r²SCAN+SOC run on La₂IrIn₈ (P4/mmm, No. 123), neutral interstitial In (Inᵢ), 33-atom host supercell finished: density of states within about 0.4 eV of the Fermi level = 0.377 states/eV per atom
r2SCAN run on YNi₅B₂ (Immm, No. 71), neutral vacancy on the Y sublattice (V_Y), 32-atom host supercell finished: density of states within about 0.4 eV of the Fermi level = 0.504 states/eV per atom
HSE06 run on C15 LaRh2 (Fd-3m) finished: density of states within about 0.4 eV of the Fermi level = 0.440 states/eV per atom
PBEsol run on VPtGa (Cmcm, No. 63), neutral antisite Pt on the Ga sublattice (Pt_Ga), 24-atom host supercell (remark: doubtful) finished: density of states within about 0.4 eV of the Fermi level = 0.795 states/eV per atom, net spin moment of the cell = 0.000 μB, largest spin moment on one atom = 1.300 μB
PBEsol run on ordered ScTe₀.₅S₀.₅ (P6₃/mmc, No. 194) finished: density of states within about 0.4 eV of the Fermi level = 0.374 states/eV per atom
PBEsol run on ordered CaNbSn₀.₇₅Ge₀.₂₅ (Amm2, No. 38) finished: density of states within about 0.4 eV of the Fermi level = 0.610 states/eV per atom, highest zone-centre vibration of the computed cell = 239.7 cm⁻¹, energy of mixing from CaNbGe and CaNbSn in the I4/mmm structure = 9.259 meV/atom
PBEsol run on Fe₃Co (P4/nmm, No. 129), neutral vacancy on the Fe sublattice (V_Fe) (site 2 of 3), 32-atom host supercell finished: density of states within about 0.4 eV of the Fermi level = 0.809 states/eV per atom, spin polarisation near the Fermi level = 0.42 %, net spin moment of the cell = 69.46 μB, largest spin moment on one atom = 2.661 μB
optB86b-vdW run on 1T-niobium disulfide finished: density of states within about 0.4 eV of the Fermi level = 0.512 states/eV per atom
SG4 run on PtPdSi (Pnma, No. 62), Pd-site Ni (Ni_Pd), on 1 of 8 sublattice sites finished: density of states within about 0.4 eV of the Fermi level = 0.201 states/eV per atom
BEEF-vdW run on Sr₃CoIrO₆ (R-3c, No. 167), Ir-site Rh (Rh_Ir), on 1 of 4 sublattice sites finished: density of states within about 0.4 eV of the Fermi level = 0.486 states/eV per atom, spin polarisation near the Fermi level = -58.13 %, net spin moment of the cell = 15.98 μB, largest spin moment on one atom = 2.643 μB
HSE06 run on La₂ScPt₄Al₃ (C222, No. 21) finished: density of states within about 0.4 eV of the Fermi level = 0.558 states/eV per atom
optPBE-vdW run on Zr2PdAl3 (R-3m) finished: density of states within about 0.4 eV of the Fermi level = 0.888 states/eV per atom
r2SCAN run on Hf₂RuAl₃ (R-3m, No. 166), neutral antisite Al on the Ru sublattice (Al_Ru), 24-atom host supercell finished: density of states within about 0.4 eV of the Fermi level = 0.633 states/eV per atom
PBEsol+SOC run on americium antimonide (R-3m, No. 166), Sb-site Cd (Cd_Sb), on 1 of 14 sublattice sites (remark: doubtful) finished: density of states within about 0.4 eV of the Fermi level = 2.067 states/eV per atom
HSE06 run on La₃Pt₂Zn₄ (C2/m, No. 12), neutral O interstitial (Oᵢ), 27-atom host supercell finished: density of states within about 0.4 eV of the Fermi level = 0.531 states/eV per atom
HSE06 run on Mg3Hf3Zr (P63/m), neutral Hf interstitial, 28-atom cell finished: density of states within about 0.4 eV of the Fermi level = 0.547 states/eV per atom
rev-vdW-DF2 run on La2AgIn3 (P3m1), neutral In-on-Ag antisite, 36-atom cell finished: density of states within about 0.4 eV of the Fermi level = 0.482 states/eV per atom
HSE06 run on Mg5In2Ga (C2/m) finished: density of states within about 0.4 eV of the Fermi level = 0.320 states/eV per atom
rMS-RPBEl run on Ba2Pt4Ga3Sb (C222), neutral Sb-on-Pt antisite (site 1 of 3), 30-atom cell finished: density of states within about 0.4 eV of the Fermi level = 0.409 states/eV per atom
MS-PBEl run on Fe₄CoNi₁₅ (P4/mmm, No. 123), Fe-site Al (Al_Fe) (site 1 of 2), 25% Al doping finished: density of states within about 0.4 eV of the Fermi level = 0.683 states/eV per atom, spin polarisation near the Fermi level = -54.58 %, net spin moment of the cell = 20.51 μB, largest spin moment on one atom = 3.091 μB
PBEsol run on Sc₂AgAl₂ (P4/mbm, No. 127), Ag-site Au (Au_Ag), on 1 of 6 sublattice sites finished: density of states within about 0.4 eV of the Fermi level = 0.711 states/eV per atom
r2SCAN run on Ti₅Mo₃C₂N₂ (C2, No. 5) finished: density of states within about 0.4 eV of the Fermi level = 0.599 states/eV per atom
r²SCAN+SOC run on IrGe₂ (Fm-3m, No. 225) finished: density of states within about 0.4 eV of the Fermi level = 0.415 states/eV per atom
PBEsol run on Pd₂Au₃In (Fddd, No. 70) finished: density of states within about 0.4 eV of the Fermi level = 0.332 states/eV per atom, shear modulus (Hill average) = 36.02 GPa, Young's modulus (Hill average) = 100.8 GPa, Poisson's ratio (Hill average) = 0.400